Computed values

Calculations on the (110) surface of YVO4 [I41/amd] (10.1 Å film) with revPBE yield an ionisation energy of 7.42 eV.

With HSE06, we obtain for a neutral S-on-Se antisite in a sheet of Ga2SeS (36-atom cell) (remark: doubtful) an ionisation energy of 6.34 eV.

Calculations on a sheet of WMoS4 [Cm] (2 layers) with LDA (remark: doubtful) yield an ionisation energy of 5.45 eV.

Calculations on a neutral Co vacancy in a sheet of CoCl2 (36-atom cell) with PBE yield an ionisation energy of 6.57 eV.

Calculations on the (110) facet of β-HgS (d_slab = 12.5 Å) with HSE03 yield an ionisation energy of 5.92 eV. Experimentally, HgS (phase not stated) has an ionisation energy of 5.9 eV (photoelectric threshold).

Calculations on the (11-20) surface of ScInN2 [R-3m] (9.8 Å film) with PBE yield an ionisation energy of 4.23 eV.

Calculations on the (110) facet of NbVO4 [I41md, no. 109] (d_slab = 4.7 Å) with PBE+U yield an ionisation energy of 6.35 eV.

Calculations on the (100) facet of TiWO4 [Imm2, no. 44] (d_slab = 4.0 Å) with PBEsol yield an ionisation energy of 4.48 eV.